{"formula": "intermetallic CaPdAl5", "sg": "P4/mmm, #123", "xc": "DFT (r2SCAN)", "intraband plasma frequency [eV]": 5.20, "root-mean-square Fermi velocity [×10⁵ m/s]": 8.52, "figure of merit ρ0λ [×10⁻¹⁶ Ω m²]": 16.3, "smallest principal plasma frequency [eV]": 3.94, "Drude plasma energy (maximum over directions) [eV]": 5.73, "product of bulk resistivity and mean free path (ρ0λ) along the optimal axis [×10⁻¹⁶ Ω m²]": 13.9}
{"formula": "intermetallic CrMn2Co3", "sg": "Cmmm, #65", "xc": "DFT (r2SCAN)", "intraband plasma frequency [eV]": 2.50, "root-mean-square Fermi velocity [×10⁵ m/s]": 2.27, "figure of merit ρ0λ [×10⁻¹⁶ Ω m²]": 20.7, "smallest principal plasma frequency [eV]": 2.24, "Drude plasma energy (maximum over directions) [eV]": 2.74, "product of bulk resistivity and mean free path (ρ0λ) along the optimal axis [×10⁻¹⁶ Ω m²]": 17.5}
{"formula": "LaZnSn2", "sg": "P4/nmm", "xc": "DFT (r2SCAN)", "intraband plasma frequency [eV]": 4.56, "root-mean-square Fermi velocity [×10⁵ m/s]": 7.15, "figure of merit ρ0λ [×10⁻¹⁶ Ω m²]": 18.2, "smallest principal plasma frequency [eV]": 2.89, "Drude plasma energy (maximum over directions) [eV]": 5.20, "product of bulk resistivity and mean free path (ρ0λ) along the optimal axis [×10⁻¹⁶ Ω m²]": 14.7}
{"formula": "Mn2Al5", "sg": "P63/mmc", "xc": "DFT (r2SCAN)", "intraband plasma frequency [eV]": 1.97, "root-mean-square Fermi velocity [×10⁵ m/s]": 2.80, "figure of merit ρ0λ [×10⁻¹⁶ Ω m²]": 40.5, "smallest principal plasma frequency [eV]": 1.92, "Drude plasma energy (maximum over directions) [eV]": 2.05, "product of bulk resistivity and mean free path (ρ0λ) along the optimal axis [×10⁻¹⁶ Ω m²]": 36.1}
{"formula": "ScPd3In2", "sg": "P-3m1", "xc": "DFT (r2SCAN)", "intraband plasma frequency [eV]": 5.02, "root-mean-square Fermi velocity [×10⁵ m/s]": 6.28, "figure of merit ρ0λ [×10⁻¹⁶ Ω m²]": 12.8, "smallest principal plasma frequency [eV]": 4.38, "Drude plasma energy (maximum over directions) [eV]": 5.31, "product of bulk resistivity and mean free path (ρ0λ) along the optimal axis [×10⁻¹⁶ Ω m²]": 11.6}
{"formula": "LaGa3Ge", "sg": "Cmcm", "xc": "DFT (r2SCAN)", "intraband plasma frequency [eV]": 5.61, "root-mean-square Fermi velocity [×10⁵ m/s]": 8.53, "figure of merit ρ0λ [×10⁻¹⁶ Ω m²]": 13.9, "smallest principal plasma frequency [eV]": 3.35, "Drude plasma energy (maximum over directions) [eV]": 6.47, "product of bulk resistivity and mean free path (ρ0λ) along the optimal axis [×10⁻¹⁶ Ω m²]": 10.7}
{"formula": "SmMgGa", "sg": "P-62m", "xc": "DFT (r2SCAN)", "intraband plasma frequency [eV]": 1.27, "root-mean-square Fermi velocity [×10⁵ m/s]": 3.86, "figure of merit ρ0λ [×10⁻¹⁶ Ω m²]": 125, "smallest principal plasma frequency [eV]": 0.98, "Drude plasma energy (maximum over directions) [eV]": 1.71, "product of bulk resistivity and mean free path (ρ0λ) along the optimal axis [×10⁻¹⁶ Ω m²]": 72.2}
{"formula": "CaSn2Sb", "sg": "P4/mmm", "xc": "r2SCAN+rVV10", "intraband plasma frequency [eV]": 7.13, "root-mean-square Fermi velocity [×10⁵ m/s]": 10.5, "figure of merit ρ0λ [×10⁻¹⁶ Ω m²]": 11.0, "smallest principal plasma frequency [eV]": 6.36, "Drude plasma energy (maximum over directions) [eV]": 8.46, "product of bulk resistivity and mean free path (ρ0λ) along the optimal axis [×10⁻¹⁶ Ω m²]": 8.07}
{"formula": "intermetallic HfRuIrIn", "sg": "F-43m, #216", "xc": "DFT (r2SCAN)", "intraband plasma frequency [eV]": 1.61, "root-mean-square Fermi velocity [×10⁵ m/s]": 4.20, "figure of merit ρ0λ [×10⁻¹⁶ Ω m²]": 91.8}
{"formula": "palladium copper telluride Pd12Cu6Te", "sg": "R-3, #148", "xc": "DFT (r2SCAN)", "intraband plasma frequency [eV]": 3.12, "root-mean-square Fermi velocity [×10⁵ m/s]": 2.72, "figure of merit ρ0λ [×10⁻¹⁶ Ω m²]": 16.0, "smallest principal plasma frequency [eV]": 3.06, "Drude plasma energy (maximum over directions) [eV]": 3.24, "product of bulk resistivity and mean free path (ρ0λ) along the optimal axis [×10⁻¹⁶ Ω m²]": 14.4}
{"formula": "intermetallic Ca3ScAg4", "sg": "P4/mmm, #123", "xc": "DFT (r2SCAN)", "intraband plasma frequency [eV]": 5.29, "root-mean-square Fermi velocity [×10⁵ m/s]": 5.68, "figure of merit ρ0λ [×10⁻¹⁶ Ω m²]": 11.0, "smallest principal plasma frequency [eV]": 5.09, "Drude plasma energy (maximum over directions) [eV]": 5.38, "product of bulk resistivity and mean free path (ρ0λ) along the optimal axis [×10⁻¹⁶ Ω m²]": 10.6}
{"formula": "lanthanum actinium nickel antimonide LaAcNi2Sb2", "sg": "P-3m1, #164", "xc": "DFT (r2SCAN)", "intraband plasma frequency [eV]": 2.26, "root-mean-square Fermi velocity [×10⁵ m/s]": 3.95, "figure of merit ρ0λ [×10⁻¹⁶ Ω m²]": 40.0, "smallest principal plasma frequency [eV]": 1.27, "Drude plasma energy (maximum over directions) [eV]": 2.62, "product of bulk resistivity and mean free path (ρ0λ) along the optimal axis [×10⁻¹⁶ Ω m²]": 31.1}
{"formula": "niobium silicide Nb2Si", "sg": "Pnma, #62", "xc": "DFT (r2SCAN)", "intraband plasma frequency [eV]": 3.36, "root-mean-square Fermi velocity [×10⁵ m/s]": 4.54, "figure of merit ρ0λ [×10⁻¹⁶ Ω m²]": 20.7, "smallest principal plasma frequency [eV]": 2.90, "Drude plasma energy (maximum over directions) [eV]": 3.59, "product of bulk resistivity and mean free path (ρ0λ) along the optimal axis [×10⁻¹⁶ Ω m²]": 18.4}
{"formula": "intermetallic BaAuIn2Al", "sg": "I4mm, #107", "xc": "DFT (r2SCAN)", "intraband plasma frequency [eV]": 5.16, "root-mean-square Fermi velocity [×10⁵ m/s]": 7.92, "figure of merit ρ0λ [×10⁻¹⁶ Ω m²]": 15.2, "smallest principal plasma frequency [eV]": 4.75, "Drude plasma energy (maximum over directions) [eV]": 5.35, "product of bulk resistivity and mean free path (ρ0λ) along the optimal axis [×10⁻¹⁶ Ω m²]": 13.6}
{"formula": "barium gallium bromide Ba6GaBr5", "sg": "C2/m, #12", "xc": "r2SCAN+rVV10", "intraband plasma frequency [eV]": 2.64, "root-mean-square Fermi velocity [×10⁵ m/s]": 4.98, "figure of merit ρ0λ [×10⁻¹⁶ Ω m²]": 35.8, "smallest principal plasma frequency [eV]": 2.59, "Drude plasma energy (maximum over directions) [eV]": 2.74, "product of bulk resistivity and mean free path (ρ0λ) along the optimal axis [×10⁻¹⁶ Ω m²]": 33.6}
{"formula": "intermetallic PrPdSn", "sg": "Pnma, #62", "xc": "DFT (r2SCAN)", "intraband plasma frequency [eV]": 3.20, "root-mean-square Fermi velocity [×10⁵ m/s]": 3.74, "figure of merit ρ0λ [×10⁻¹⁶ Ω m²]": 19.6, "smallest principal plasma frequency [eV]": 2.83, "Drude plasma energy (maximum over directions) [eV]": 3.73, "product of bulk resistivity and mean free path (ρ0λ) along the optimal axis [×10⁻¹⁶ Ω m²]": 13.3}
{"formula": "manganese nickel germanide MnNi15Ge4", "sg": "P4/mmm, #123", "xc": "DFT (r2SCAN)", "intraband plasma frequency [eV]": 2.04, "root-mean-square Fermi velocity [×10⁵ m/s]": 1.78, "figure of merit ρ0λ [×10⁻¹⁶ Ω m²]": 26.1, "smallest principal plasma frequency [eV]": 1.56, "Drude plasma energy (maximum over directions) [eV]": 2.24, "product of bulk resistivity and mean free path (ρ0λ) along the optimal axis [×10⁻¹⁶ Ω m²]": 21.7}
{"formula": "Ti4Mo3Cu", "sg": "Pmmm", "xc": "DFT (r2SCAN)", "intraband plasma frequency [eV]": 4.90, "root-mean-square Fermi velocity [×10⁵ m/s]": 3.84, "figure of merit ρ0λ [×10⁻¹⁶ Ω m²]": 8.46, "smallest principal plasma frequency [eV]": 3.54, "Drude plasma energy (maximum over directions) [eV]": 6.15, "product of bulk resistivity and mean free path (ρ0λ) along the optimal axis [×10⁻¹⁶ Ω m²]": 5.53}
{"formula": "intermetallic BaCu2Al", "sg": "P6_3/mmc, #194", "xc": "DFT (r2SCAN)", "intraband plasma frequency [eV]": 4.92, "root-mean-square Fermi velocity [×10⁵ m/s]": 6.62, "figure of merit ρ0λ [×10⁻¹⁶ Ω m²]": 15.0, "smallest principal plasma frequency [eV]": 2.15, "Drude plasma energy (maximum over directions) [eV]": 5.84, "product of bulk resistivity and mean free path (ρ0λ) along the optimal axis [×10⁻¹⁶ Ω m²]": 11.2}
{"formula": "Gd2FeCo2", "sg": "Immm", "xc": "DFT (r2SCAN)", "intraband plasma frequency [eV]": 3.58, "root-mean-square Fermi velocity [×10⁵ m/s]": 3.64, "figure of merit ρ0λ [×10⁻¹⁶ Ω m²]": 15.9, "smallest principal plasma frequency [eV]": 2.88, "Drude plasma energy (maximum over directions) [eV]": 3.90, "product of bulk resistivity and mean free path (ρ0λ) along the optimal axis [×10⁻¹⁶ Ω m²]": 13.4}
{"formula": "intermetallic Zr3RhPt2Al3", "sg": "P-62m, #189", "xc": "DFT (r2SCAN)", "intraband plasma frequency [eV]": 3.59, "root-mean-square Fermi velocity [×10⁵ m/s]": 4.28, "figure of merit ρ0λ [×10⁻¹⁶ Ω m²]": 17.3, "smallest principal plasma frequency [eV]": 1.87, "Drude plasma energy (maximum over directions) [eV]": 5.63, "product of bulk resistivity and mean free path (ρ0λ) along the optimal axis [×10⁻¹⁶ Ω m²]": 7.42}
{"formula": "intermetallic ScHfGa4", "sg": "Immm, #71", "xc": "DFT (r2SCAN)", "intraband plasma frequency [eV]": 4.63, "root-mean-square Fermi velocity [×10⁵ m/s]": 7.21, "figure of merit ρ0λ [×10⁻¹⁶ Ω m²]": 17.3, "smallest principal plasma frequency [eV]": 3.37, "Drude plasma energy (maximum over directions) [eV]": 6.41, "product of bulk resistivity and mean free path (ρ0λ) along the optimal axis [×10⁻¹⁶ Ω m²]": 9.34}
{"formula": "intermetallic Sr3IrAg", "sg": "C2/m, #12", "xc": "DFT (r2SCAN)", "intraband plasma frequency [eV]": 2.26, "root-mean-square Fermi velocity [×10⁵ m/s]": 3.67, "figure of merit ρ0λ [×10⁻¹⁶ Ω m²]": 38.2, "smallest principal plasma frequency [eV]": 1.95, "Drude plasma energy (maximum over directions) [eV]": 2.75, "product of bulk resistivity and mean free path (ρ0λ) along the optimal axis [×10⁻¹⁶ Ω m²]": 27.3}
{"formula": "Sc2Ag2C", "sg": "R-3m", "xc": "DFT (r2SCAN)", "intraband plasma frequency [eV]": 3.06, "root-mean-square Fermi velocity [×10⁵ m/s]": 3.86, "figure of merit ρ0λ [×10⁻¹⁶ Ω m²]": 21.8, "smallest principal plasma frequency [eV]": 2.03, "Drude plasma energy (maximum over directions) [eV]": 3.46, "product of bulk resistivity and mean free path (ρ0λ) along the optimal axis [×10⁻¹⁶ Ω m²]": 17.2}